TbB2 (P6/mmm) by r2SCAN → states at the Fermi level 0.30 per eV per atom
MgAuGa3 (P21/m) by r2SCAN → states at the Fermi level 0.26 per eV per atom
BiSb₂Sn (P4/mmm) by r²SCAN+rVV10 → states at the Fermi level 0.52 per eV per atom
Y5Ir2In (I4/mcm) by r2SCAN → states at the Fermi level 0.89 per eV per atom
Nb₆SnZn (Cmmm) by r2SCAN → states at the Fermi level 0.63 per eV per atom
α-AlCe₃ by r2SCAN → states at the Fermi level 1.79 per eV per atom
AsBaBiPd₂ (P2₁/m) by r2SCAN → states at the Fermi level 0.50 per eV per atom
AgPd₆Pt (P4/mmm) by r2SCAN → states at the Fermi level 1.08 per eV per atom
Al₅Rh₄Ru (P4/mmm) by r2SCAN → states at the Fermi level 0.23 per eV per atom
InO₉Sr₃Ti₂ (P3̄m1) by r2SCAN → states at the Fermi level 0.31 per eV per atom
Ag₅Al₇ (Pm) by r2SCAN → states at the Fermi level 0.30 per eV per atom
α-AlB₄Yb by r2SCAN → states at the Fermi level 0.31 per eV per atom
La5NSe4 (I4/mmm) by r²SCAN+rVV10 → states at the Fermi level 0.46 per eV per atom
ScNi4Zn (F-43m) by r2SCAN → states at the Fermi level 0.59 per eV per atom
Fe2Pd6Cu (Fmmm) by r2SCAN → states at the Fermi level 0.55 per eV per atom
GaRu₂Ti (P4/mmm) by r2SCAN → states at the Fermi level 0.60 per eV per atom
BrCa₂N₂ (C2/c) by r2SCAN → states at the Fermi level 0.26 per eV per atom
Cu8Ag (I4/mmm) by r2SCAN → states at the Fermi level 0.29 per eV per atom
La₃NSn (Pm3̄m) by r²SCAN+rVV10 → states at the Fermi level 0.62 per eV per atom
Ge₂Nb₅Sb (I4/mcm) by r2SCAN → states at the Fermi level 0.52 per eV per atom
Au₃Ba₄Br (Cmmm) by r2SCAN → states at the Fermi level 0.31 per eV per atom
Co₃SiTi₂ (P6₃/mmc) by r2SCAN → states at the Fermi level 0.89 per eV per atom
Fe₃Ga₄V₉ (Pm) by r2SCAN → states at the Fermi level 0.63 per eV per atom
Ni₂RhSb (P4/mmm) by r2SCAN → states at the Fermi level 0.52 per eV per atom
Sr2MnAlO6 (Fm-3m) by r²SCAN+U → states at the Fermi level 0.24 per eV per atom
RhAu2Zn8 (C2/m) by r2SCAN → states at the Fermi level 0.30 per eV per atom
Sr2BiSnSe5 (Cmc21) by r²SCAN+rVV10 → states at the Fermi level 0.16 per eV per atom
Cu₂Ga₂LaY₂ (R3̄m) by r2SCAN → states at the Fermi level 0.39 per eV per atom
Zr2FeP (Amm2) by r2SCAN → states at the Fermi level 0.60 per eV per atom
NiS₂ (P2₁/c) by r²SCAN+rVV10 → states at the Fermi level 0.046 per eV per atom
YAu2Bi (Fm-3m) by r2SCAN → states at the Fermi level 0.30 per eV per atom
AsBa₁₂Pt₅ (C2/m) by r²SCAN+rVV10 → states at the Fermi level 0.68 per eV per atom